First-principles data

Compound, Case, Method, Remark, Length of the breaking Ru-F bond in the transition state [Å], F-Al separation at the saddle point for the nascent bond [Å], Magnitude of the TS imaginary frequency with the slab atoms held fixed [cm-1], q_Bader(ads) at the TS [e], Zero-point energy contribution to the forward activation barrier [eV]
elementary step *RuF5 + *Al → *RuF4 + *AlF on the Al–Ru-terminated (110) surface of RuAl, -, rev-vdW-DF2, -, 2.32, 2.28, 136, -1.28, -0.03
reaction RuOF4* + Al* → RuOF3* + AlF* on Ru(0001) precovered with 13.8 Al per nm², slab cell with a surface area of 1.02 nm², rev-vdW-DF2, "the barrier may be too high, as the path starts above the reactants' lowest state; the barrier may be too low, as DFT didn't follow the whole path", 1.90, 4.96, 40, -3.59, -0.04